Simulation summary

B19 TiAu [Pmma] | DFT-r2SCAN | total magnetic moment per atom: 0.57 μB/atom
Pt2Au, (0001) film, about 14 Å thick ({111} on the underlying cubic axes), with Ni for the outermost Pt | DFT-r2SCAN (remark: doubtful: the cell isn't fully relaxed) | total magnetic moment per atom: 0.31 μB/atom
tetragonal FePt₅Zn₄ [P4/mmm] | optB88-vdW | total magnetic moment per atom: 0.35 μB/atom
hexagonal Co₃PdNi₂(11-20) [P-6m2], 6.3 Å film | DFT-HSE06 | total magnetic moment per atom: 1.37 μB/atom